First-principles data

HSE06-D3(BJ)//r2SCAN+rVV10 run on HfF4(100) surface, reaction Hf* + 4 F* + 4 iPrOH(g) → Hf vacancy + Hf(OiPr)4(g) + 4 HF(g) at a top Hf atom (originally bonded to 6 F), in-plane supercell area: 1.52 nm2 (remark: r2SCAN+rVV10 missed its lab check on which materials etch) finished: ΔE_overall per atom removed = 4.77 eV
rev-vdW-DF2//r2SCAN+rVV10 run on 5-coordinated surface site of ScF3 (100), reaction Sc* + 3 F* + 2 HI(g) → Sc vacancy + ScFI2(g) + 2 HF(g) at a top Sc atom (originally bonded to 5 F), in-plane supercell area: 1.62 nm2 (remark: r2SCAN+rVV10 missed its lab check on which materials etch; includes a rearrangement of the surface; the vacancy's form may be peculiar to r2SCAN+rVV10) finished: ΔE_overall per atom removed = 5.58 eV
r2SCAN+rVV10 run on β-ZrF4(100) with one added ZrF4 unit, reaction Zr* + 4 F* + N2H4(g) → ZrF4(N2H4)(g) at the added Zr atom (originally bonded to 6 F), 1.54 nm² cell (remark: not checked against measurements) finished: ΔE_overall per atom removed = 0.92 eV
RPBE//r2SCAN+rVV10 run on bulk LaCl3 (P63/m), etch reaction LaCl3(s) + en(g) → LaCl3(en)(g) (en = ethylenediamine) (remark: only r2SCAN+rVV10 has a lab check's verdict) finished: ΔE_overall per atom removed = -0.01 eV
r2SCAN+rVV10 run on MgF2(110) surface, reaction Mg* + 2 F* + 2 C2H6(g) → Mg vacancy + Mg(C2H5)2(g) + 2 HF(g) at a top Mg atom (originally bonded to 5 F), in-plane supercell area: 1.58 nm2 (remark: this method missed its lab check on which materials etch) finished: ΔE_overall per atom removed = 10.83 eV
r2SCAN+rVV10 run on ZrO2(-111) (monoclinic, fluorinated surface, 18.0 F/nm²), reaction Zr* + 4 F* + 2 PEt3(g) → Zr vacancy + ZrF4(PEt3)2(g) at a top Zr atom (originally bonded to 6 F; already out on the surface, 6.4 Å from its lattice site), restructured surface, 1.33 nm² supercell (remark: not checked against measurements; the surface has many rebuilt forms, and lower ones may exist; the surface is metastable, as it has a lower form) finished: ΔE_overall per atom removed = 0.67 eV
r2SCAN+rVV10 run on AgCl(100), reaction Ag* + Cl* + H(Me2amd)(g) → Ag vacancy + Ag(Me2amd)(g) + HCl(g) (Me2amd = N,N'-dimethylacetamidinate) at a top Ag atom (originally bonded to 4 Cl), 1.81 nm² cell (remark: this method missed its lab check on which materials etch; the whole slab distorted, so it may not be the real surface) finished: ΔE_overall per atom removed = 4.13 eV
rev-vdW-DF2//r2SCAN+rVV10 run on CuI(110) surface, reaction Cu* + I* + 2 pyridine(g) → Cu vacancy + CuI(py)2(g) (py = pyridine) at a top Cu atom (originally bonded to 3 I), in-plane supercell area: 1.52 nm2 (remark: not checked against measurements; includes a rearrangement of the surface; the vacancy's form may be peculiar to r2SCAN+rVV10) finished: ΔE_overall per atom removed = 0.83 eV
r2SCAN+rVV10 run on fluorine-terminated bixbyite-type Y2O3(111) with a F surface density of 3.1 nm⁻², reaction Y* + 3 F* + TMEDA(g) → Y vacancy + YF3(TMEDA)(g) (TMEDA = tetramethylethylenediamine) at a top Y atom (originally bonded to 3 O and 3 F), in-plane supercell area: 1.94 nm2 (remark: not checked against measurements) finished: ΔE_overall per atom removed = 6.41 eV
ωB97M-V//r2SCAN+rVV10 run on fluorinated rutile SnO2(110), with 9.3 F per nm², reaction Sn* + 4 F* + 2 CH3SH(g) → Sn vacancy + SnF2(SCH3)2(g) + 2 HF(g) at a top Sn atom (originally bonded to 5 O and 1 F), 1.29 nm² cell (remark: r2SCAN+rVV10 missed its lab check on which materials etch; sensitive to the slab's thickness) finished: ΔE_overall per atom removed = 5.43 eV
RPBE//r2SCAN+rVV10 run on sixfold-coordinated site on GaF3(01-12), reaction Ga* + 3 F* + 2 H(Me2amd)(g) → Ga vacancy + GaF(Me2amd)2(g) + 2 HF(g) (Me2amd = N,N'-dimethylacetamidinate) at a top Ga atom (originally bonded to 6 F), in-plane supercell area: 2.01 nm2 (remark: r2SCAN+rVV10 missed its lab check on which materials etch) finished: ΔE_overall per atom removed = 2.03 eV
HSE06-D3(BJ)//r2SCAN+rVV10 run on La2O3 bulk (P-3m1), etch reaction 1/2 La2O3(s) + 3 HCl(g) + pyridine(g) → LaCl3(py)(g) + 1.5 H2O(g) (py = pyridine) (remark: only r2SCAN+rVV10 has a lab check's verdict) finished: ΔE_overall per atom removed = -0.80 eV
ωB97M-V//r2SCAN+rVV10 run on bulk BaF2 (Fm-3m), etch reaction BaF2(s) + CO(g) → BaF2(CO)(g) (remark: only r2SCAN+rVV10 has a lab check's verdict) finished: ΔE_overall per atom removed = 3.93 eV